Computed values

Compound; Space group; Method; G [GPa]; E [GPa]
rhombohedral Ca4IrO6 (calcium iridium oxide); No. 167; r2SCAN; 47; 125